Simulation summary

carbon-doped oxide (SiCOH) with one CH3 per Si (amorphous Si₂₂C₂₂O₃₃H₆₆ model), one Ar atom, bottleneck of one cell, d(center–nearest atom) = 1.66 Å in the unperturbed host, guest–host d_min = 2.53 Å for Ar···H by rev-vdW-DF2 on r2SCAN+rVV10 geometries (remark: not checked against measurements; the glass is a bond-switching model; the gas only turns or shifts at the saddle; one of the path's saddles is unconfirmed, so the barrier may be too low) → permeation activation energy EP (maximum along the most favorable pathway through the glass, measured from the free gas) 0.31 eV, diffusion activation energy ED (maximum along the most favourable pathway through the glass, measured from the most stable site) 0.46 eV
Nb₂O₅ in the amorphous state, one He atom, diffusion bottleneck of a single cell, in an Nb6O6 ring, centered 2.08 Å from the closest atom of the guest-free glass, closest contact d(He–O) = 2.35 Å by rev-vdW-DF2 on r2SCAN+rVV10 geometries (remark: not checked against measurements; a learned potential made the glass) → permeation activation energy EP (maximum along the most favorable pathway through the glass, measured from the free gas) 0.20 eV, diffusion activation energy ED (maximum along the most favourable pathway through the glass, measured from the most stable site) 0.26 eV
amorphous SiO₂ with one OH group per six Si atoms (Si₃₆O₇₅H₆ model), one HCl molecule, bottleneck of one cell, d(center–nearest atom) = 2.42 Å in the unperturbed host, guest–host d_min = 2.29 Å for H···O by PBE0-D3(BJ) on r2SCAN+rVV10 geometries (remark: not checked against measurements; the glass is a bond-switching model; a lower path may be missing) → permeation activation energy EP (maximum along the most favorable pathway through the glass, measured from the free gas) 0.34 eV, diffusion activation energy ED (maximum along the most favourable pathway through the glass, measured from the most stable site) 0.89 eV
SiOCN (amorphous, 11 at% H, model formula Si₄₀O₄₀N₁₈C₁₀H₁₄), one HCl molecule by r2SCAN on r2SCAN+rVV10 geometries (remark: not checked against measurements; the glass is a bond-switching model; for the intact gas, which may also react with the glass) → 5-cell median of the bottleneck energy on the easiest permeation path through the glass, relative to the permeant in vacuum 1.37 eV, migration barrier from the lowest-energy site to the highest saddle point on the most favorable path through the glass, median across 5 simulation cells 1.67 eV
TiSi₂O₆ in the amorphous state, one H2 molecule, one amorphous cell, at its Ti3Si4O7 ring bottleneck, nearest atom 2.22 Å from the center in the gas-free matrix, minimum penetrant–matrix distance H–O 2.05 Å by r2SCAN on r2SCAN+rVV10 geometries (remark: not checked against measurements; a learned potential made the glass) → permeation activation energy EP (maximum along the most favorable pathway through the glass, measured from the free gas) 0.44 eV, diffusion activation energy ED (maximum along the most favourable pathway through the glass, measured from the most stable site) 0.53 eV
B- and P-doped silica glass with B:P:Si = 3:2:14 (simulated as Si₂₈B₆P₄O₇₅), one He atom, at the bottleneck window of one cell, a ring made up of 5 Si, 1 B, 1 P and 7 O, centered 2.16 Å from the nearest atom of the guest-free glass, shortest contact r(He···O) = 2.31 Å by PBE0-D3(BJ) on r2SCAN+rVV10 geometries (remark: not checked against measurements; the glass is a bond-switching model) → permeation activation energy EP (maximum along the most favorable pathway through the glass, measured from the free gas) 0.18 eV, diffusion activation energy ED (maximum along the most favourable pathway through the glass, measured from the most stable site) 0.23 eV
amorphous GeS2, one He atom, at one cell's bottleneck, centred 2.71 Å from the nearest atom of the undisturbed glass, closest contact He to S 2.75 Å by PBE0-D3(BJ) on r2SCAN+rVV10 geometries (remark: not checked against measurements; a learned potential made the glass) → permeation activation energy EP (maximum along the most favorable pathway through the glass, measured from the free gas) 0.10 eV, diffusion activation energy ED (maximum along the most favourable pathway through the glass, measured from the most stable site) 0.14 eV
SiO₂ glass of ordinary density modelled by the bond-switching method, one He atom, diffusion bottleneck of a single cell, in an Si8O8 ring, centered 2.12 Å from the closest atom of the guest-free glass, closest contact d(He–O) = 2.34 Å by r2SCAN+rVV10 (remark: this method missed its lab check on average over such films; the glass is a bond-switching model) → permeation activation energy EP (maximum along the most favorable pathway through the glass, measured from the free gas) 0.20 eV, diffusion activation energy ED (maximum along the most favourable pathway through the glass, measured from the most stable site) 0.24 eV, ZPVE contribution to the permeation energy barrier 0.04 eV
Si₄O₅N₂ in the amorphous state, one N2 molecule, passing through one cell's bottleneck, a ring of 7 Si, 3 N and 4 O, centre 2.18 Å from the closest atom of the undisturbed matrix, closest approach of guest N to host O 2.36 Å by rev-vdW-DF2 on r2SCAN+rVV10 geometries (remark: not checked against measurements; a learned potential made the glass) → permeation activation energy EP (maximum along the most favorable pathway through the glass, measured from the free gas) 2.29 eV, diffusion activation energy ED (maximum along the most favourable pathway through the glass, measured from the most stable site) 2.29 eV
hydrogenated a-SiCN containing 39 atom % H (Si₃₆N₂₂C₂₈H₅₄ supercell), one Xe atom by r2SCAN on r2SCAN+rVV10 geometries (remark: not checked against measurements; the glass is a bond-switching model) → 5-cell median of the bottleneck energy on the easiest permeation path through the glass, relative to the permeant in vacuum 1.80 eV, migration barrier from the lowest-energy site to the highest saddle point on the most favorable path through the glass, median across 5 simulation cells 1.52 eV
hydrogenated a-SiCN containing 21 atom % H (Si₄₆N₃₂C₂₆H₂₈ supercell), one Ne atom by PBE0-D3(BJ) on r2SCAN+rVV10 geometries (remark: not checked against measurements; the glass is a bond-switching model; in some cells the top is approximate, as no saddle converged) → 5-cell median of the bottleneck energy on the easiest permeation path through the glass, relative to the permeant in vacuum 1.03 eV
methyl-terminated OSG (SiCOH) with Me/Si ≈ 0.33 (Si₃₀C₁₀O₅₅H₃₀ cell), one Ne atom, bottleneck of one cell, d(center–nearest atom) = 2.05 Å in the unperturbed host, guest–host d_min = 2.22 Å for Ne···H by r2SCAN on r2SCAN+rVV10 geometries (remark: not checked against measurements; the glass is a bond-switching model) → permeation activation energy EP (maximum along the most favorable pathway through the glass, measured from the free gas) 0.04 eV, diffusion activation energy ED (maximum along the most favourable pathway through the glass, measured from the most stable site) 0.10 eV
bridged organosilica glass (SiCOH) with 25% CH2 and 75% O bridges (simulated as Si32C16O48H32), one CO molecule, bottleneck site of one cell, centred 2.13 Å from the nearest atom of the original gas-free glass, encircled by 8 Si, 2 C and 6 O ring atoms, nearest contact oxygen to hydrogen at 2.21 Å by r2SCAN on r2SCAN+rVV10 geometries (remark: not checked against measurements; the glass is a bond-switching model) → permeation activation energy EP (maximum along the most favorable pathway through the glass, measured from the free gas) 1.03 eV, diffusion activation energy ED (maximum along the most favourable pathway through the glass, measured from the most stable site) 1.13 eV
amorphous SiN:H containing 20 at.% hydrogen (modeled as Si₄₄N₆₂H₂₆), one Kr atom, bottleneck of one cell, ring atoms: 7 Si and 7 N, center to nearest atom of unperturbed glass: 1.42 Å, shortest contact: 2.19 Å for Kr–H by rev-vdW-DF2 on r2SCAN+rVV10 geometries (remark: not checked against measurements; the glass is a bond-switching model; bonds of the glass change) → permeation activation energy EP (maximum along the most favorable pathway through the glass, measured from the free gas) 4.58 eV, diffusion activation energy ED (maximum along the most favourable pathway through the glass, measured from the most stable site) 4.04 eV
amorphous silicon oxycarbide with 9% C and no H (modelled as Si42C10O64), one Xe atom by rev-vdW-DF2 on r2SCAN+rVV10 geometries (remark: not checked against measurements; the glass is a bond-switching model; in some cells the top is approximate, as no saddle converged) → 5-cell median of the bottleneck energy on the easiest permeation path through the glass, relative to the permeant in vacuum 2.15 eV, migration barrier from the lowest-energy site to the highest saddle point on the most favorable path through the glass, median across 5 simulation cells 2.55 eV
PSG with a cation fraction P/(P + Si) of 1/9 (model Si₃₂P₄O₇₄), one Ne atom, one amorphous cell, at its Si5P1O6 ring bottleneck, nearest atom 2.13 Å from the center in the gas-free matrix, minimum penetrant–matrix distance Ne–O 2.40 Å by r2SCAN+rVV10 (remark: not checked against measurements; the glass is a bond-switching model) → permeation activation energy EP (maximum along the most favorable pathway through the glass, measured from the free gas) 0.50 eV, diffusion activation energy ED (maximum along the most favourable pathway through the glass, measured from the most stable site) 0.66 eV, ZPVE contribution to the permeation energy barrier 0.03 eV
F-doped silicon oxide (SiOF) with 7 at.% F (amorphous Si₃₆F₈O₆₈ model), one Kr atom, diffusion bottleneck of a single cell, in an Si8O8 ring, centered 2.41 Å from the closest atom of the guest-free glass, closest contact d(Kr–O) = 2.83 Å by r2SCAN+rVV10 (remark: not checked against measurements; the glass is a bond-switching model) → permeation activation energy EP (maximum along the most favorable pathway through the glass, measured from the free gas) 0.71 eV, diffusion activation energy ED (maximum along the most favourable pathway through the glass, measured from the most stable site) 1.02 eV, ZPVE contribution to the permeation energy barrier 0.01 eV
SiBCN (amorphous, 8 at% H, model formula Si₂₈B₂₄N₅₄C₈H₁₀), one CO molecule, at the bottleneck of one simulation cell, in a ring of 4 Si, 4 B, 2 C and 6 N atoms, centered 1.84 Å from the nearest atom of the unperturbed glass, shortest contact O–H 1.88 Å by r2SCAN+rVV10 (remark: not checked against measurements; the glass is a bond-switching model; for the intact gas, which may also react with the glass) → permeation activation energy EP (maximum along the most favorable pathway through the glass, measured from the free gas) 0.89 eV, diffusion activation energy ED (maximum along the most favourable pathway through the glass, measured from the most stable site) 1.32 eV, ZPVE contribution to the permeation energy barrier 0.05 eV
Si₃N₄ in the amorphous state, one Ne atom, diffusion bottleneck of a single cell, in an Si6N6 ring, centered 1.69 Å from the closest atom of the guest-free glass, closest contact d(Ne–N) = 2.15 Å by PBE0-D3(BJ) on r2SCAN+rVV10 geometries (remark: not checked against measurements; a learned potential made the glass; bonds of the glass change; the top is approximate, as no saddle converged) → permeation activation energy EP (maximum along the most favorable pathway through the glass, measured from the free gas) 4.51 eV, diffusion activation energy ED (maximum along the most favourable pathway through the glass, measured from the most stable site) 4.24 eV
a-SiOₓ (x = 1.75, Si₄₀O₇₀ model), one H2 molecule, diffusion bottleneck of a single cell, in an Si7O5 ring, centered 1.91 Å from the closest atom of the guest-free glass, closest contact d(H–O) = 2.19 Å by r2SCAN+rVV10 (remark: not checked against measurements; the glass is a bond-switching model) → permeation activation energy EP (maximum along the most favorable pathway through the glass, measured from the free gas) 0.54 eV, diffusion activation energy ED (maximum along the most favourable pathway through the glass, measured from the most stable site) 0.67 eV, ZPVE contribution to the permeation energy barrier 0.13 eV
TiO₂ in the amorphous state, one He atom, bottleneck of one cell, d(center–nearest atom) = 1.77 Å in the unperturbed host, guest–host d_min = 2.03 Å for He···O by r2SCAN+rVV10 (remark: not checked against measurements; a learned potential made the glass; what the saddle joins is unconfirmed; the barrier is only a lower bound for its path) → permeation activation energy EP (maximum along the most favorable pathway through the glass, measured from the free gas) 1.27 eV, diffusion activation energy ED (maximum along the most favourable pathway through the glass, measured from the most stable site) 1.14 eV, ZPVE contribution to the permeation energy barrier 0.07 eV
hydrogenated amorphous SiC with 42 atomic percent hydrogen (simulated as Si₄₀C₄₄H₆₀), one CH4 molecule, at the bottleneck of one simulation cell, centered 1.52 Å from the nearest atom of the unperturbed glass, shortest guest–host contact H···H 1.77 Å by rev-vdW-DF2 on r2SCAN+rVV10 geometries (remark: not checked against measurements; the glass is a bond-switching model; a lower path may be missing) → permeation activation energy EP (maximum along the most favorable pathway through the glass, measured from the free gas) 1.56 eV, diffusion activation energy ED (maximum along the most favourable pathway through the glass, measured from the most stable site) 1.65 eV
porous organosilicate glass (SiCOH) with a CH3:Si ratio of 2:3 (Si₂₇C₁₈O₄₅H₅₄ model), one CH4 molecule, at the bottleneck of one simulation cell, centered 3.16 Å from the nearest atom of the unperturbed glass, shortest guest–host contact H···H 2.90 Å by rev-vdW-DF2 on r2SCAN+rVV10 geometries (remark: not checked against measurements; the glass is a bond-switching model) → permeation activation energy EP (maximum along the most favorable pathway through the glass, measured from the free gas) -0.14 eV, diffusion activation energy ED (maximum along the most favourable pathway through the glass, measured from the most stable site) 0.05 eV
a-C:H network whose H atomic fraction is 36% (represented by C₉₆H₅₄), one NO molecule, bottleneck of one cell, d(center–nearest atom) = 1.7 Å in the unperturbed host, guest–host d_min = 1.81 Å for N···H by r2SCAN+rVV10 (remark: not checked against measurements; the glass is a bond-switching model; the search can miss sites where the gas takes an electron or reacts) → permeation activation energy EP (maximum along the most favorable pathway through the glass, measured from the free gas) 0.73 eV, diffusion activation energy ED (maximum along the most favourable pathway through the glass, measured from the most stable site) 1.20 eV, ZPVE contribution to the permeation energy barrier 0.05 eV